Computed values

1. (110) surface of copper, initially bare, with 16.7 nitrogen atoms added per square nanometer, recoil ejection of N from the surface, T = 0 K, cell area A = 0.72 nm², E_recoil = 6.146 eV, outward and ⊥ surface, N bound to 4 substrate Cu atoms, height −0.05 Å relative to the topmost atom, single trajectory: r2SCAN molecular dynamics atomic-sphere-projected spin magnetic moment of the nitrogen at 102.19 fs into the trajectory 1.90 μB